Calculations on monoclinic Hg₃PuSe₂Cl₆ in C2/m with r2SCAN+rVV10 yield an electron effective mass for density of states calculations of 16 m_0, an effective density of states at the conduction band edge at 300 K of 1.5e+21 cm⁻³, an energy separation to the next conduction band of the same spin of 0.30 eV, a m_h of 1.8 m_0, a valence band DOS mass of 2.1 m_0 and an effective density of states at the valence band edge at 300 K of 7.6e+19 cm⁻³.
With r2SCAN+rVV10, we obtain for Rb3NaCe3S8 in R-3m an electron effective mass for density of states calculations of 39 m_0, an effective density of states at the conduction band edge at 300 K of 6.1e+21 cm⁻³, an energy of the next conduction band above the lowest one of 0.00 eV, a m_h of 7.1 m_0, a valence band DOS mass of 9.5 m_0 and an effective density of states at the valence band edge at 300 K of 7.4e+20 cm⁻³.
With DFT-r2SCAN, we obtain for orthorhombic lead dysprosium copper selenide (PbDyCuSe₃) in Pnma an electron effective mass for density of states calculations of 2.6 m_0, an effective density of states at the conduction band edge at 300 K of 1e+20 cm⁻³, an energy of the next conduction band above the lowest one of 0.00 eV, a m_h of 0.91 m_0, a valence band DOS mass of 1.2 m_0 and an effective density of states at the valence band edge at 300 K of 3.3e+19 cm⁻³.
With DFT-r2SCAN, we obtain for SrMgF4 in Cmc21 an electron effective mass for density of states calculations of 0.57 m_0, an effective density of states at the conduction band edge at 300 K of 1.1e+19 cm⁻³, an energy of the next conduction band above the lowest one of 1.98 eV, a m_h of 7.6 m_0, a valence band DOS mass of 16 m_0 and an effective density of states at the valence band edge at 300 K of 1.6e+21 cm⁻³.